Calculated properties

SiC [P6_3mc, hexagonal], O_C at a 30° C-core Shockley partial on the (0001) basal plane, 4H polytype, Burgers vector 1/3⟨1-100⟩, line along ⟨11-20⟩, glide plane (0001), core structure: glide set, with its core atoms paired along the line, one defect per 12.3 Å of line | r2SCAN | shortest interatomic distance to O at the core in charge state 0 1.81 Å | Löwdin Q(O), core site, charge state 0 -0.72 e | lowest-energy site to core center distance (q = 0) 0.5 Å | excess Voronoi volume, in the undecorated dislocation core, of the lowest-energy site for defect charge 0 -4.3 %
Si [Fd-3m], interstitial O at the Lomer edge dislocation, Burgers vector 1/2⟨110⟩, line along ⟨110⟩, glide plane (001), core structure: 5/7 ring, one defect per 15.4 Å of line | r2SCAN (remark: the crystal between the cell's cores is strongly sheared) | shortest interatomic distance from O in the bulk crystal (charge state 0) 1.61 Å | Löwdin atomic charge on O in the bulk (q = 0) -0.81 e | ΔV_rel (bulk, q = 0) 12.3 Å^3
AlN [P63mc], O on N's site at the threading mixed (a+c) dislocation, Burgers vector 1/3⟨11-23⟩, line along [0001], glide plane (1-100), lowest core structure found, one defect per 10.0 Å of line | r2SCAN | shortest interatomic distance from O in the bulk crystal (charge state +1) 1.95 Å | Löwdin atomic charge on O in the bulk (q = +1) -0.77 e